Computed values

Q: What does LDA (VWN) give for the (001) facet of Rb$_{2}$CdF$_{4}$ [I4/mmm] (thickness t = 20.7 Å)?
A: The computed smallest direct gap is 4.363 eV.

Q: What does r2SCAN+D3(BJ) give for a sheet of CaFAt [P4/nmm] (1-layer slab)?
A: The computed smallest direct gap is 4.282 eV.

Q: What does HSE12s+SOC give for the (100) surface of Sr2HfS4 [Pbam] (18.2 Å film)?
A: The computed smallest direct gap is 2.462 eV.

Task: estimate the r2SCAN+D3(BJ) result for the (11-20) surface of Na2ScO6I [R-3] (5.5 Å film).
Answer: computed smallest direct gap 1.974 eV

Q: What does DFT-HSE06 give for the (110) facet of Fr$_{2}$Te$_{3}$ [Cmc2$_{1}$] (thickness t = 13.9 Å)?
A: The computed smallest direct gap is 1.581 eV.

Task: estimate the HISS result for a sheet of Ta$_{2}$W$_{2}$O$_{11}$ [R-3m] (1-layer slab).
Answer: computed smallest direct gap 5.226 eV

Task: estimate the HSEsol result for RbCsSb2S4 [C2].
Answer: computed smallest direct gap 2.588 eV and hole mass (harmonic mean over directions) 1.720 m_e

Q: What does HISS give for the (010) facet of Ca$_{2}$MgWN$_{4}$ [Pmn2$_{1}$] (thickness t = 12.8 Å)?
A: The computed smallest direct gap is 2.802 eV.